Computed values

gas-phase dissociation Zr(allyl)Cl3⁺ → ZrCl3⁺ + allyl
functional: ωB97M-V//ωB97X-D3(BJ)
remark: not checked against measurements
energy change on dissociation at 0 K: 2.14 eV

gas-phase dissociation SnH3Et⁻ → SnH2Et + H⁻
functional: ωB97M-V//ωB97X-D3(BJ)
remark: not checked against measurements; the ion is at best metastable
energy change on dissociation at 0 K: 1.85 eV

B(SiH<sub>3</sub>)Cl<sub>2</sub>⁻(g) → B(SiH<sub>3</sub>)Cl(g) + Cl⁻(g)
functional: ωB97M-V//ωB97X-D3(BJ)
remark: not checked against measurements
energy change on dissociation at 0 K: 2.30 eV

TiBr<sub>2</sub>⁻(g) → TiBr(g) + Br⁻(g)
functional: ωB97M-V//ωB97X-D3(BJ)
remark: not checked against measurements; a ground state's spin is unsure
energy change on dissociation at 0 K: 2.47 eV

gas-phase dissociation C6F14⁻ (much stretched) → n-C4F9⁻ + C2F5, parent molecule: perfluorohexane
functional: ωB97M-V//ωB97X-D3(BJ)
remark: not checked against measurements
energy change on dissociation at 0 K: 1.68 eV

gas-phase dissociation Ag(dmae)⁺ → Ag + dmae⁺ (rearranged), dmae: 2-dimethylaminoethoxo
functional: ωB97M-V//ωB97X-D3(BJ)
remark: not checked against measurements
energy change on dissociation at 0 K: -0.03 eV

the gas-phase dissociation AuF2⁻ → AuF⁻ + F
functional: ωB97M-V//ωB97X-D3(BJ)
remark: not checked against measurements; includes a large, rough spin-orbit shift
energy change on dissociation at 0 K: 5.17 eV

the gas-phase dissociation SiMe3(tBu)⁺ → SiMe3 + tBu⁺
functional: ωB97M-V//ωB97X-D3(BJ)
remark: not checked against measurements
energy change on dissociation at 0 K: 1.97 eV